Within r²SCAN, BaGeHg [P63/mmc, No. 194] is found to have an E_f of -0.62 eV atom⁻¹.

ordered MoAs0.5P0.5 [Pmm2, No. 25] ((4+4) SL) was studied in OFR2, where its density of electronic states g(E) within roughly 0.4 eV on either side of the Fermi level equals 0.453 states/eV per atom.

Within r²SCAN, BrClH2O2PbSr [P3m1, No. 156] ((1+1) SL) is found to have a lowest photon energy hν with α ≥ 10 μm⁻¹ of 4.505 eV, a reflectance at 589 nm of 10.62 %, a n(589 nm) of 1.967, a k at 589 nm of 0.000, a n(193 nm) of 2.080 and a k at 193 nm of 0.932.

BaGaHSn [P3m1, No. 156] was studied in r2SCAN+D3(BJ) (remark: doubtful: it includes the strain energy of another functional's geometry), where its E_f equals -0.63 eV atom⁻¹.

Within PET-MAD-S 1.6 (machine-learned potential), BaF2PbSb2Zn2 [P21/m, No. 11] ((2+2) SL) is found to have an E_f of -1.50 eV atom⁻¹.

AlAu2Mg [P63/mmc, No. 194] was studied in PET-OMAD-S (machine-learned potential), where its elastic stiffness c44 equals 38.58 GPa, its maximum zone-centre vibrational frequency of the computational cell equals 283.1 1/cm, its VRH Poisson's ratio equals 0.318, its vL (polycrystal) equals 3.947 km s⁻¹, its vt (polycrystal) equals 2.038 km s⁻¹ and its Debye characteristic temperature from elastic data equals 261.1 K.

Within PET-OMat-S (machine-learned potential), FeMoPt2 [P4/mmm, No. 123] is found to have a shear modulus (VRH average) of 109.2 GPa, a modulus of elasticity (Hill average) of 279.7 GPa, an elastic stiffness c11 of 414.1 GPa, an elastic stiffness c12 of 57.64 GPa, an elastic stiffness c13 of 159.2 GPa and an elastic stiffness c33 of 336.0 GPa.

Al2Fe4HfTi [P4/nmm, No. 129] ((2+2) SL) was studied in PBEsol, where its volume equals 12.5 Å³ per atom.